{"compound": "ordered Mg₀.₅Cd₀.₅S", "space_group": "Pna2₁", "method": "r²SCAN", "elastic constant (C44) [GPa]": 16.8, "elastic constant (C55) [GPa]": 16.8, "elastic constant (C66) [GPa]": 18.2}
{"compound": "Y₆C₂O₂N", "space_group": "C2/m", "method": "r²SCAN", "elastic constant (C46) [GPa]": -8.6}
{"compound": "C₁₆H₃₈Br₂N₂O₂", "space_group": "P1̄", "method": "r2SCAN+rVV10", "elastic constant (C24) [GPa]": -1.8, "elastic constant (C25) [GPa]": 0.0, "elastic constant (C26) [GPa]": 0.1, "elastic constant (C34) [GPa]": 2.6, "elastic constant (C35) [GPa]": 2.3, "elastic constant (C36) [GPa]": 3.0}
{"compound": "Au(AsF₆)₂", "space_group": "P1̄", "method": "r2SCAN+rVV10", "elastic constant (C44) [GPa]": 10.3, "elastic constant (C55) [GPa]": 11.2, "elastic constant (C66) [GPa]": 6.4, "elastic constant (C14) [GPa]": -1.4, "elastic constant (C15) [GPa]": 0.9, "elastic constant (C16) [GPa]": -0.1}
{"compound": "Cs₂CuBrCl₆", "space_group": "I4/mmm", "method": "r2SCAN+rVV10", "elastic constant (C11) [GPa]": 31.0, "elastic constant (C12) [GPa]": 23.8, "elastic constant (C13) [GPa]": 4.5, "elastic constant (C33) [GPa]": 41.6, "elastic constant (C44) [GPa]": 5.5, "elastic constant (C66) [GPa]": 15.9}
{"compound": "Gd2Cr2C3", "space_group": "C2/m", "method": "r²SCAN", "elastic constant (C11) [GPa]": 247, "elastic constant (C12) [GPa]": 97.1, "elastic constant (C13) [GPa]": 96.4, "elastic constant (C22) [GPa]": 218, "elastic constant (C23) [GPa]": 106, "elastic constant (C33) [GPa]": 253}
{"compound": "ScTiB₄", "space_group": "P6/mmm", "method": "r²SCAN", "elastic constant (C11) [GPa]": 603, "elastic constant (C12) [GPa]": 49.6, "elastic constant (C13) [GPa]": 76.6, "elastic constant (C33) [GPa]": 432, "elastic constant (C44) [GPa]": 227}
{"compound": "AgBiGe₂S₆", "space_group": "C2/c", "method": "r²SCAN", "elastic constant (C46) [GPa]": -2.1}
{"compound": "K₃WOS₃Cl", "space_group": "Pca2₁", "method": "r2SCAN+rVV10", "elastic constant (C11) [GPa]": 40.3, "elastic constant (C12) [GPa]": 13.5, "elastic constant (C13) [GPa]": 12.5, "elastic constant (C22) [GPa]": 40.2, "elastic constant (C23) [GPa]": 13.8, "elastic constant (C33) [GPa]": 42.0}
{"compound": "Sr₂Pd₃AuGa₄", "space_group": "P4̄m2", "method": "r²SCAN", "elastic constant (C11) [GPa]": 122, "elastic constant (C12) [GPa]": 49.6, "elastic constant (C13) [GPa]": 79.9, "elastic constant (C33) [GPa]": 105, "elastic constant (C44) [GPa]": 29.0, "elastic constant (C66) [GPa]": 9.2}
{"compound": "Cs2S5O16", "space_group": "P21", "method": "r²SCAN", "elastic constant (C44) [GPa]": 6.1, "elastic constant (C55) [GPa]": 6.8, "elastic constant (C66) [GPa]": 6.5, "elastic constant (C15) [GPa]": 0.7, "elastic constant (C25) [GPa]": 0.4, "elastic constant (C35) [GPa]": -1.4}
{"compound": "NiIr₃", "space_group": "Imm2", "method": "r²SCAN", "elastic constant (C44) [GPa]": 96.2, "elastic constant (C55) [GPa]": 171, "elastic constant (C66) [GPa]": 97.9}
{"compound": "Ta₃WMo", "space_group": "C2/m", "method": "r²SCAN", "elastic constant (C44) [GPa]": 81.3, "elastic constant (C55) [GPa]": 94.9, "elastic constant (C66) [GPa]": 84.2, "elastic constant (C15) [GPa]": -1.2, "elastic constant (C25) [GPa]": -13.7, "elastic constant (C35) [GPa]": 13.1}
{"compound": "La2ZnIrO6", "space_group": "R-3", "method": "r²SCAN", "elastic constant (C15) [GPa]": 11.8}
{"compound": "CaLa₂MnO₆", "space_group": "R3̄", "method": "r2SCAN+U", "elastic constant (C11) [GPa]": 240, "elastic constant (C12) [GPa]": 96.2, "elastic constant (C13) [GPa]": 84.2, "elastic constant (C33) [GPa]": 234, "elastic constant (C44) [GPa]": 47.6, "elastic constant (C14) [GPa]": -26.8}
{"compound": "CaRuN₃", "space_group": "P2/m", "method": "r²SCAN", "elastic constant (C11) [GPa]": 259, "elastic constant (C12) [GPa]": 41.8, "elastic constant (C13) [GPa]": 95.0, "elastic constant (C22) [GPa]": 69.1, "elastic constant (C23) [GPa]": 41.9, "elastic constant (C33) [GPa]": 363}